Formula	Space group	Case	Theory	Result
As4S3	R-3m	(0001) surface	r2SCAN+rVV10	surface energy 0.16 J/m²
SrAg2Au4(211)	I4/mmm, No. 139	-	r²SCAN	surface energy 0.82 J/m²
SrLa2Ta2N6	I4/mmm, No. 139	-	HSEsol	calculated least direct gap 0.83 eV; density 8.17 g/cm³; energy above competing phases -4 meV/atom
SrZnAsF	P4/nmm	-	G0W0 with spin-orbit coupling	calculated band gap 1.76 eV